DFT results

Q: What does r2SCAN meta-GGA give for ScInGa2O6 in R3 (-0.75% biaxial strain in the (0001) plane)?
A: The conduction-band effective mass is 0.31 m₀.

Task: estimate the DFT (PBEsol) result for NbC in P63/mmc (on the lattice of NbN).
Answer: DOS near EF (about ±0.2 eV) 0.560 states/eV per atom and average vF 4.263 10⁵ m/s